DFT results

As measured, MgO2 (Pa-3) has a formation enthalpy of -148.9 kcal/mol, or -2.152 eV/atom (298 K).
Q: What does MACE-MPA-0 (machine-learned potential) give for pyrite-type MgO₂?
A: The energy of formation is -1.84 eV per atom.